Calculated properties

Formula, Case, Method, Remark, Result
amorphous Ga2O3 network, "reaction Ga-O + H2S → Ga-SH + H-O of one molecule with one Ga-O bond, attack on Ga bonded to 6 O, cleaving one typical 2.01 Å bond to O that links 3 Ga, at 107° and 131° to that bond", PBE0-D3(BJ) on r2SCAN+rVV10 geometries, the same calculation in r2SCAN+rVV10 missed its lab check on reaction energies; a learned potential made the glass; other bonds change too; the search is unsure in glasses with a metal, reaction energy relative to the gas-phase molecule and the pristine glass (negative = exothermic) 1.15 eV
SiHF3* dissociation to SiHF2* + F* on the CoSi2(110) surface exposing both Co and Si, -, RPBE//rev-vdW-DF2, not checked against measurements, reaction energy for separately adsorbed reactants and products -0.11 eV